First-principles data

Task: estimate the transition-state theory on rev-vdW-DF2//r2SCAN+rVV10 result for HfCl4 adsorbed on a full inhibitor layer of 2,2,6,6-tetramethyl-3,5-heptanedione (enol) (bound by Hthd + OH* → C11H19O2* + H2O; 1.4 per nm²) on a-SiO₂ with a surface OH coverage of 4.1 per nm² (in-plane cell area 1.45 nm²) (remark: not checked against measurements; one patch of a glass that a learned potential made; the reference layer relaxed to a lower form; the slab has a lower form; with estimated vibrations).
Answer: Arrhenius activation energy of molecular desorption at 250 °C 0.81 eV, log10(k_des/s⁻¹) for molecular desorption at 150 °C 8.5, log10(k_des/s⁻¹) for molecular desorption at 250 °C 10.4 and log10(k_des/s⁻¹) for molecular desorption at 350 °C 11.6